DFT results

C7H4AgNO2S2 (space group P21/c) by r²SCAN+rVV10 → monolayer thickness excluding van der Waals radii 12.48 Å, interlayer distance in the bulk crystal 12.49 Å, shortest interlayer contact 2.21 Å
AlSnSbO6 (space group P-31c), N atom occupying an O lattice site (NO) by r²SCAN with HSE06 band edges (remark: further charges may be stable) → zero-phonon line energy E_ZPL for capture of a hole by the defect with charge -1 3.03 eV, lattice reorganization energy λ (h⁺ capture, initial q = -1) 1.04 eV, mean energy of the phonons coupled to hole capture by a centre of charge -1 61 meV, lower bound on the Huang–Rhys factor S for hole capture in charge state -1 17.0, classical barrier ΔEb for non-radiative hole capture in the -1 charge state 0.96 eV, photoluminescence peak energy for radiative recombination of a valence-band hole with the defect in charge state -1 2.00 eV
theta-tantalum mononitride (space group P-6m2), (10-11) surface, top layer N, then Ta by r2SCAN → WF 3.60 eV; vs experiment: TaN (phase not stated): work function 4.3 eV (film, approximate, gate metal)
NASICON-type NaSn2(PO4)3 (space group R-3c), excess electron self-trapped as a small polaron by r2SCAN → trapping energy 0.57 eV, trap level below the conduction band edge 2.51 eV, lattice distortion energy 1.94 eV